DFT results

At the PBE0-D3(BJ)/SMD//B3LYP-D4 level, the aqueous cleavage of the W-N bond of WO2(OH)-NHWO2OH (a cluster model of the oxidised surface of a nitride of W) by H3PO4 (3 further explicit waters, etchant at 1 mol/L, a path on which the metal first binds the new group) (remark: this method missed its lab check; the vibrations don't confirm a saddle; includes the metal's uptake of water; the metal may hold too few waters; forms with a further bridge, which can be much lower, were left out) shows a free energy of the third transition state (W-N bond breaking) with respect to the isolated reactants at 25 °C of -23.2 kJ mol⁻¹.
According to r2SCAN-D4/SMD//B3LYP-D4, Hf–N bond cleavage in Hf(OH)$_3$-NHHf(OH)$_3$ (a cluster model of an oxidized hafnium nitride surface) by HF$_2$⁻ in aqueous solution (pathway with the entering group first bound to the metal, at 1 M etchant with 3 more explicit waters) (remark: this method missed its lab check; no saddle was found, so a constrained structure stands in for it; includes the metal's uptake of water; the metal may hold too few waters; forms with a further bridge, which can be much lower, were left out) has a free energy of the third transition state (Hf-N bond breaking) with respect to the isolated reactants at 25 °C of -176.9 kJ mol⁻¹.
According to r2SCAN-D4/SMD//B3LYP-D4, the wet chemical oxidation of the Zn-S bond in ZnS (cluster model Zn(OH)(H$_2$O)$_2$-SH) by aqueous Br$_2$ (microsolvated by 3 additional H2O, c(etchant) = 1 mol/L, oxidation in multiple steps) (remark: this method missed its lab check; the vibrations don't confirm a saddle; includes the metal's uptake of water; the metal may hold too few waters) has a relative Gibbs energy of the third transition state (Zn-Br bond formation, 25 °C, separated reactants = 0) of -137.6 kJ mol⁻¹.
At the ωB97M-V/C-PCM//B3LYP-D4 level, the reaction in which H$_2$SO$_5$ oxidises the Ge–Ge bond of the germanium model fragment GeH$_2$(OH)-GeH$_3$ in an aqueous medium (3 extra explicit H2O, preassociated etchant at 1 mol/L, multistep oxidation) (remark: this method missed its lab check; probably too high, as this functional overestimates saddles with a long O-O bond) shows a Gibbs energy of the third transition state relative to the separated reactants (2 Ge-O bonds form, Ge-Ge breaks, O-O breaks and H transfer, 25 °C) of 131.2 kJ/mol.